Simulation summary

Compound & Symmetry & Case & Method & Enthalpy of formation [eV/atom] & experiment \\
\hline
Rb3Au6Hg & Cmmm & - & r²SCAN & -0.28 & - \\
Sc₂Zr₁₃Al₅ & I4/mmm & - & r²SCAN & -0.29 & - \\
Cs2Pd2TeSe4 & Fmmm & - & r²SCAN & -0.70 & - \\
LiCoF₄ & P2₁/c & - & GGA-PBE & -2.18 & - \\
VBrCl & I4₁md & - & r2SCAN+U & -1.41 & - \\
Zn₂Mn₇S₉ & P3m1 & - & r²SCAN & -1.08 & - \\
Cs₂Si₂O₃S₂ & Cmc2₁ & - & r2SCAN+rVV10 & -2.26 & - \\
K₂CaBeF₆ & Fm3̄m & - & GGA-PBE & -3.16 & - \\
Ag₃Mg₂F₇ & I4/mmm & - & r²SCAN & -2.48 & - \\
BaCdCo₂O₅ & P4mm & - & r2SCAN+U & -1.54 & - \\
CsScI₃ & P6₃/mmc & - & r2SCAN+rVV10 & -1.54 & - \\
KAg₃Se₂ & C2/m & - & r2SCAN+rVV10 & -0.50 & - \\
LiSc₂NbC₂ & P6₃/mmc & - & r²SCAN & -0.53 & - \\
ScFe₂Ga & Fm3̄m & spin-restricted & r²SCAN & 0.20 & - \\
Cs2BiInBr6 & I4/m & - & r²SCAN & -1.36 & - \\
Ca3Mn5N8 & P-4 & - & r²SCAN & -0.68 & - \\
CaLaFeO₄ & I4mm & - & r2SCAN+U & -2.91 & - \\
LiCaCuF₆ & R3̄ & - & r²SCAN & -2.83 & - \\
LiFeF₆ & R3̄ & - & r2SCAN+U & -2.19 & - \\
Dy₂RhAg & Fm3̄m & - & r²SCAN & -0.62 & - \\
Ni(OH)F & Pmn2₁ & - & PBE+U & -1.67 & - \\
lizardite-1T (Mg₃Si₂O₅(OH)₄) & - & - & r2SCAN+D3 & -2.46 & Mg3Si2O5(OH)4 (chrysotile): formation enthalpy -4366 kJ/mol (298 K) \\
RbRuCl₆ & C2/c & - & r2SCAN+rVV10 & -1.18 & - \\
Sb₃S₄I & P2₁/m & spin-restricted & r2SCAN+rVV10 & -0.33 & - \\
InBO₂ & R3 & - & r²SCAN & -1.89 & - \\
BeSiBN₃ & Cc & - & r²SCAN & -1.27 & - \\
Re₃N₇ & P4̄2₁m & spin-restricted & GGA-PBE & 0.40 & - \\
Sc₉Ru₄Rh₃ & Pm3̄m & - & r²SCAN & -0.68 & - \\
B₈Se₆S₉ & P6₃/m & - & HSE06+D3 & -0.30 & - \\
PtPS & P2₁/c & - & HSEsol & -0.67 & - \\
Cu₂IO₆ & C2 & - & r2SCAN+rVV10 & -0.47 & - \\
EuZrN2 & Fd-3m & - & r²SCAN & -1.71 & - \\